Simulation summary

compound  space group  system  method  computed Eg [eV]
NbTi2Ru  P4/mmm  -  HISS  0.00
ordered LiZnAs₀.₅P₀.₅  Cm, #8  uniaxial [100] strain of +1.2%  HSE06 hybrid DFT  1.71
Pt4Pd3Si  I4/mmm  +1.12% shear strain between [110] and [001]  HSEsol  0.00
MgCu2GeTe4  I-42m  +3% biaxial strain in the (001) plane  DFT (PBEsol)  0.00
Cu3Au-type ZrIr₃  -  -  HSE06 hybrid DFT  0.00
Li2LaYSe4  P2/m  -  HSE06 hybrid DFT  2.41
Mg2YPd3  P4/mmm  -  HSE12s  0.00
HfCo₃  Pm3̄m, #221  at the lattice parameters of HfIr₃  HSE06 hybrid DFT  0.00
TiCrNiAl  F4̄3m, #216  uniaxial [001] strain of +1.2%  DFT (PBEsol)  0.00
CsNa₂RhCl₆  R3̄, #148  at p = 4 GPa  DFT-LDA  1.79
SrGa₃Al  I4mm, #107  -  WC  0.00
GaAl4N2P3  I-4m2  -  HSE06 hybrid DFT  0.63